COH* dissociation into OH* and C* on Ru(10-15); RPBE//rev-vdW-DF2 (remark: not checked against measurements); reaction energy for separately adsorbed reactants and products: -0.93 eV
β-Si3N4 in P63/m, As on Si's site, charge +1; DFT (r2SCAN); mean QTAIM charge q(N) of 4 atoms 1.8 Å from the centre of the defect: -1.96 e; mean QTAIM charge q(Si) of 2 atoms 2.9 Å from the centre of the defect: 3.09 e; mean QTAIM charge q(Si) of 2 atoms 3.0 Å from the centre of the defect: 3.09 e; net Bader charge of one nitrogen atom located 3.1 Å from the centre of the defect: -2.31 e; mean QTAIM charge q(Si) of 4 atoms 3.1 Å from the centre of the defect: 3.09 e; net Bader charge of one nitrogen atom located 3.3 Å from the centre of the defect: -2.31 e
borophosphosilicate glass (Si28B6P4O75, B:P:Si = 3:2:14), reaction P=O + HF → P(F)-OH of one molecule with one P=O bond, at one 1.46 Å bond picked for a low transition state and for a low product, with the attacked P bonded to 4 O, and the double bond's O to 1 P, in the product; r2SCAN+rVV10 (remark: the glass is a bond-switching model); q_Bader(attacked P): 3.78 e; Bader charge on the O atom of the double bond: -1.45 e; Bader charge on the F atom of the molecule: -0.83 e; Bader effective charge of the H atom that undergoes transfer: 0.71 e
Mo(CH3NCH2)(N(CH3)2) on Mo3Si(110) terminated by silicon; rev-vdW-DF2; shortest Mo-Mo bond length at the adsorbate/surface interface: 2.36 angstrom; closest Mo(ads)–Si(surf) contact: 2.65 angstrom; closest N(ads)–Si(surf) contact: 1.87 angstrom; molybdenum–carbon bond length in the adsorbate: 2.17 angstrom; maximum Mo–N bond distance in the adsorbate: 2.23 angstrom; maximum C–N bond distance in the adsorbate: 1.48 angstrom
Hf2Cd in I4/mmm; RPBE + Boltzmann transport with electron-phonon scattering (remark: the same calculation in r2SCAN missed its lab check); ρph along the a axis at 295 K: 37.5 uOhm cm; c-axis phonon-limited resistivity at 295 K: 46.6 uOhm cm; phonon-limited electrical resistivity at 295 K from the direction-averaged conductivity: 40.1 uOhm cm; phonon-limited electron mean free path at 295 K, calculated as ρλ divided by the phonon-limited resistivity: 4.60 nm
magnesium-doped ZrO2 in the polar Pca2_1 phase, Mg on 3.12% of cation sites with compensating V_O on 1.56% of O sites, clamped to the polar phase's (001) plane at +2% biaxial strain, in its own lowest orientation, one quasi-random Zr31MgO63 cell; HSE06 on r2SCAN+rVV10 geometries (remark: not checked against measurements); calculated band gap (counting any defect levels): 5.18 eV
amorphous Si4O5N2 network, reaction Si-O + HF → Si-F + H-O of one molecule with one Si-O bond, at one 1.64 Å bond picked for a low transition state, with the attacked Si bonded to 3 O and 1 N, and the leaving O to 2 Si at an angle of 125° to the bond; PBE0-D3(BJ) on r2SCAN+rVV10 geometries (remark: the same calculation in r2SCAN+rVV10 missed its lab check on reaction energies; a learned potential made the glass; the attacked bond doesn't fully break); reaction energy ΔE referenced to the isolated molecule and the bare glass, negative if favorable: -0.31 eV
gas-phase reaction Al(CH3CH(CH3)O)(CH3)2 + Si(NH2)4 → Al(CH3CH(CH3)O)(CH3)(NH2) + Si(CH3)(NH2)3, second reactant: a molecular model of an amino group; surface modeled: silicon nitride; ωB97X-D3(BJ) (remark: the pair has a much lower bound form, so the molecule may stay on the site instead); entropy of reaction at 298 K and 1 bar: -1.7 J/(mol K); zero-point vibrational energy contribution to the heat of reaction: 0.3 kJ mol⁻¹